When a free-standing (111) film of 4 cation layers cut from monoclinic (P21/c) ZrO2 (bare) is calculated with r2SCAN+rVV10 (remark: not checked against measurements), the mean bond length in cation layer 1 (counted from the surface, mean of both faces) is 2.116 Å and the mean bond length in cation layer 2 (counted from the surface, mean of both faces) is 2.138 Å. When a free-standing (-101) film of 8 cation layers cut from monoclinic (P21/c) HfO2 (bare) is calculated with r2SCAN+rVV10 (remark: not checked against measurements), the mean bond length in cation layer 1 (counted from the surface, mean of both faces) is 2.064 Å, the mean bond length in cation layer 2 (counted from the surface, mean of both faces) is 2.122 Å, the mean bond length in cation layer 3 (counted from the surface, mean of both faces) is 2.130 Å and the mean bond length in cation layer 4 (counted from the surface, mean of both faces) is 2.126 Å. When a substrate-free Hf0.5Zr0.5O2 film 4 cation layers thick, cut parallel to the (001) plane of the tetragonal P42/nmc crystal (Miller indices referred to a 3.6 × 3.6 × 5.2 Å cell, alternating Hf and Zr planes, 2 O each replaced by 2 F per surface per 26 Å² cell) is calculated with r2SCAN+rVV10 (remark: not checked against measurements; the film left that phase as it relaxed, and what it became depends on the search), the mean bond length in cation layer 1 (counted from the surface, mean of both faces) is 2.146 Å and the mean bond length in cation layer 2 (counted from the surface, mean of both faces) is 2.146 Å.